Computed values

We ran DFT (PBEsol) on BiPdSe (P213, #198) and found that its energy of formation is -0.40 eV per atom.

When Ti2CoPt2CuAl2 (P-4m2) is calculated with r2SCAN meta-GGA (remark: not the ground state), the energy of formation is -0.84 eV per atom.

When InKCl3 (R-3, #148) is calculated with SevenNet-l3i5 (machine-learned potential), the energy of formation is -1.47 eV per atom.

When GaSc3Y4O12 (P-1, #2) is calculated with r2SCAN meta-GGA, the energy of formation is -3.68 eV per atom.

When PbSnZnSe3 (P3m1) is calculated with r2SCAN meta-GGA, the energy of formation is -0.49 eV per atom.

We ran r2SCAN meta-GGA on ordered Mg0.75Zn0.25S0.25Te0.75 (R3m, #160) and found that its energy of formation is -1.03 eV per atom.

We ran RPA@r2SCAN on BaTeF6 (C2, #5) (remark: doubtful: it includes the strain energy of another functional's geometry) and found that its energy of formation is -2.87 eV per atom.

When Ga2Mg5Ba (Immm, #71) is calculated with DFT (PBEsol), the energy of formation is -0.24 eV per atom.

We ran r2SCAN meta-GGA on Pd4CeCa3 (P4/mmm, #123) and found that its energy of formation is -0.68 eV per atom.

When MoTiN2 (P4/mmm, #123) is calculated with RPA@PBEsol (remark: doubtful: it includes the strain energy of another functional's geometry), the energy of formation is -0.90 eV per atom.

We ran r2SCAN meta-GGA on Pb2U (Cmmm, #65) (remark: doubtful: it includes the strain energy of another functional's geometry) and found that its energy of formation is -0.09 eV per atom.

When Pb4AuPt3Sr2 (P-4m2, #115) is calculated with SevenNet-l3i5 (machine-learned potential), the energy of formation is -0.49 eV per atom.

We ran MACE-MPA-0 (machine-learned potential) on Hg2MgTe3 (P-3m1, #164) and found that its energy of formation is -0.27 eV per atom.

When ordered KTa0.5Nb0.5O3 (Fm-3m, #225) is calculated with DFT-LDA, the energy of formation is -2.99 eV per atom.

We ran r2SCAN meta-GGA on AlNa2H5 (P4/mmm, #123) and found that its energy of formation is -0.21 eV per atom.

When Ag2Pd9Cr (P4/mmm, #123) (spins ferromagnetic) is calculated with r2SCAN meta-GGA, the energy of formation is -0.07 eV per atom.

When ordered CoNiGe0.5Si0.5 (P4mm, #99) is calculated with r2SCAN meta-GGA (remark: doubtful), the energy of formation is -0.17 eV per atom.

When Zr2Fe2GeSb (I-42d) (spins ferromagnetic) is calculated with LAK (remark: doubtful: it includes the strain energy of another functional's geometry), the energy of formation is -0.19 eV per atom.

When Pd3Rh (Pmmn, #59) is calculated with DFT-LDA (remark: doubtful: it includes the strain energy of another functional's geometry), the energy of formation is 0.13 eV per atom.

We ran vdW-DF on Ni3Co4Pt (P3m1, #156) (remark: doubtful: it includes the strain energy of another functional's geometry) and found that its energy of formation is 0.07 eV per atom.

When Ir3Se4 (R-3m, #166) is calculated with r2SCAN+rVV10, the energy of formation is -0.11 eV per atom.

When In2CaSb (P4/mmm, #123) is calculated with PET-MAD-S 1.6 (machine-learned potential), the energy of formation is -0.50 eV per atom.

We ran r2SCAN meta-GGA on Ni6PdFe5 (Cmmm, #65) (remark: doubtful: it includes the strain energy of another functional's geometry) and found that its energy of formation is -0.08 eV per atom.

We ran DFT-LDA on ZnIn2SnN4 (Pm) and found that its energy of formation is -0.19 eV per atom.

When HgAgRbTe2 (I-4m2, #119) is calculated with mBEEF, the energy of formation is -0.54 eV per atom.

We ran MS2 on SrTiPb2O6 (F-43m) (remark: doubtful: it includes the strain energy of another functional's geometry) and found that its energy of formation is -2.02 eV per atom.

When ZrTa2WC4 (C2/m) is calculated with SOGGA11, the energy of formation is -0.79 eV per atom.

We ran PET-MAD-S 1.6 (machine-learned potential) on copper zinc germanium sulfide (Ama2, #40) and found that its energy of formation is -0.49 eV per atom.

We ran HSE06 hybrid DFT on Ca2SiSe4 (P21/m, #11) and found that its energy of formation is -1.43 eV per atom.

When Li2CsBr3 (P-4m2, #115) is calculated with r2SCAN-L, the energy of formation is -1.85 eV per atom.

We ran r2SCAN+D3(BJ) on Ta2VS6 (P-31m) (remark: doubtful) and found that its energy of formation is -1.24 eV per atom.

When Ge2HgS2Te (P-3m1) is calculated with MACE-MPA-0 (machine-learned potential), the energy of formation is -0.08 eV per atom.